crystal	symmetry	system	theory	remark	result
Al3B4N6As	No. 160	(0001) plane strained biaxially by +0.8%	MS-PBEl	-	DOS within ~0.4 eV of E_F 0.052 states/eV per atom; E(ε) − E(0) 1.452 meV per atom; mean in-plane normal stress in the tension-positive convention 3.611 GPa
HgCdSSe	No. 46	-	r²SCAN	doubtful: the gap is so narrow that the bands may be inverted	directionally averaged hole effective mass (harmonic mean) 0.100 mₑ
Pb2ZnMg3S4Se2	No. 1	(001) plane strained biaxially by -0.75%	HSE	-	calculated energy band gap 2.52 eV
Rh2SrBa3O9	No. 164	external pressure of 6 GPa	r²SCAN	-	cell length a 5.687 angstrom; lattice parameter c 7.862 angstrom; volumetric mass density 6.404 g/cm^3; mean distance to the closest neighbouring atom 2.117 angstrom; distance from barium to the closest atom in its first coordination shell 2.452 angstrom; longest center-to-vertex distance in the Ba coordination polyhedron 2.845 angstrom